- zinc-blende CuCl (F-43m): HSE06+D3(BJ) calculated band gap 2.34 eV; vs experiment: band gap 3.4 eV (direct)
- Pt2Ge3 (Pnma), (100) surface, 8.2 Å film: optB88-vdW workfunction 4.98 eV